optB88-vdW predicts that a neutral Te-on-S antisite (site 5 of 5) in Mo4Te3S5 (P1) (24-atom cell, from the pure elements) (remark: doubtful: it includes the strain energy of another functional's geometry) has a ΔEf of 1.61 eV. PET-MAD-S 1.6 (machine-learned potential) predicts that the (112̄0) surface plane of ordered TaAs₀.₅P₀.₅ (No. 187) (film thickness 6.6 Å) has a surface energy of 2.31 J m-2.